{"compound": "Sc3As2Se", "space_group": "Immm", "method": "PBEsol", "calculated E_gap [eV]": 0.00}
{"compound": "Lu6Ge4O17", "space_group": "P2/c", "method": "r2SCAN", "calculated E_gap [eV]": 4.14}
{"compound": "AgCuHgSiSe4", "space_group": "I-4", "system": "interstitial Cl", "method": "the study of a defect (r2SCAN, against HSE06's band edges)", "formation energy of the defect with the Fermi level at mid-gap, under growth conditions that favour it [eV]": 2.19, "interstitial formation energy at mid-gap (elemental reference) [eV]": 0.54}
{"compound": "GdPd", "space_group": "Cmcm", "method": "r2SCAN", "remark": "the magnetic order is undecided", "maximum local moment m_max [Bohr magnetons]": 7.13, "saturation magnetisation μ_0M_s [T]": 1.89, "spin polarization ratio at the Fermi energy (absolute value) [%]": 2, "ferromagnetic stabilization energy relative to the lowest competing magnetic order [meV per magnetic atom]": 2, "experimental value": "saturation magnetisation = 2.02 T (CrB type, polycrystal, 3.95 K, vibrating sample magnetometer)"}